1. AuPdMn (No. 65): r²SCAN magnetization M 0.00 μB/atom